DFT results

| Crystal | Symmetry | System | Method | Remark | Result |
|---|---|---|---|---|---|
| the reaction N2* → 2 N* on Rh(100) | - | - | harmonic transition-state theory on RPBE//rev-vdW-DF2 | - | log10 of the forward rate constant in s⁻¹ (200 °C) -0.7; log10 of the forward rate constant in s⁻¹ (300 °C) 1.7; log10 of the forward rate constant in s⁻¹ (400 °C) 3.4; log10 of the backward rate constant in s⁻¹ (300 °C, per site at unit coverages) -2.2; log10 of the reaction probability per collision from the gas (300 °C) -16.0 |
| dissociation step *(CH3)2NNH2 → *N(CH3)2 + *NH2 on Cl/Mo(110) with 8.0 Cl atoms per nm² already on the surface | - | supercell area of 1.12 nm² | RPBE//rev-vdW-DF2 | the layer rearranges into a higher form than its reference, and a lower one may exist; the barrier may be too high, as the path starts above the reactants' lowest state; the reactant is unbound in this method, so this means little | activation barrier from the adsorbed reactant 1.44 eV |
| Si3Ge (P-4m2) with N on 2.08% of the Ge sites (2.5×10²⁰ cm⁻³) | - | ordered alloy, periodic array of neutral dopants, at the undoped r2SCAN lattice, site symmetry m, no spin-orbit coupling | LAK on r²SCAN geometries | not checked against measurements; another form is close in energy, and other methods may prefer it; one dopant per cell can't show mixed charge states | number of free carriers per dopant in the host's bands 0.00 |
| α-quartz SiO2 | - | Al_Si-Zr_Si associate, charge 0, spin 1/2, about C1 symmetry, nucleus: Si with 4 O at 1.60 to 1.62 Å, 3.46 Å from the atom with the most spin | r²SCAN on HSE06 geometries | HSE06, which gave the structure, may spread the hole too far | net spin on the atom (in its Voronoi cell) -0.002 electrons |
| V_N near the Si3N4/Al0.25Ga0.75N interface on the polar faces of Al0.25Ga0.75N | - | 3.4 Å into the amorphous Si3N4 from interface 1, the metal face, (0001), of Al0.25Ga0.75N against Si3N4, total charge +1, reaction: the N vacancy + H2 → 2 H on its cations | DFT (r2SCAN) | one path at one site in one model; not checked against measurements | forward barrier 0.76 eV; reverse barrier 1.67 eV; reaction energy (final less initial state) -0.91 eV |
| amorphous In-Ga-Zn-O (In:Ga:Zn = 3:2:1) | - | O atom (bonded to 3 In; to 4 In without the defect; 3.53 Å from the defect) at interstitial H (charge -1; as a hydroxyl; nearest metals In at 2.6 Å, Ga at 2.6 Å, In at 2.6 Å, In at 2.6 Å and Ga at 2.9 Å) | DFT (r2SCAN) | such values missed their lab check; a learned potential made the glass; it may ionize in a larger cell; metals trap two of the electrons, and in HSE06 such forms are almost never as stable as charge +1 | quadrupole coupling C_Q of ¹⁷O 2.22 MHz; field-gradient asymmetry η 0.47 |
| anatase TiO2 co-doped with 1 Dy and 1 Ta on Ti sites per 16 formula units | - | relaxed to zero stress, lowest-energy configuration sampled | DFT (LDA) | the same calculation in r2SCAN+rVV10 missed its lab check; the rutile cell can't hold a distortion that may lower it; these methods wrongly put other TiO2 phases below rutile | energy relative to the rutile phase -22.1 meV per formula unit |
| alpha-Al2O3 | R-3c | Zn on Al's site next to interstitial H, charge +2, spin 1, about C1 symmetry, nucleus: O with 3 Al at 1.91 to 2.00 Å, with the most spin | r²SCAN on HSE06 geometries | in a test radical the isotropic part was over 25% off the all-electron value | isotropic ¹⁷O hyperfine coupling a -47.3 MHz; axial ¹⁷O hyperfine coupling b (A∥ = a + 2b) -54.3 MHz |